DFT results

Task: estimate the DD-PBE0 on HSE06 geometries result for Be on Ga's site next to Mn on Ga's site in wurtzite GaN in P63mc (charge -1, spin 2, about Cs symmetry, nucleus: Ga with 4 N at 1.94 to 1.97 Å, 3.1 Å from the atom with the most spin, mean of 2 alike) (remark: the isotropic part lacks core polarization).
Answer: A_iso(⁶⁹Ga) 22.2 MHz and b(⁶⁹Ga) (axial hf term, A∥ = a + 2b) 1.06 MHz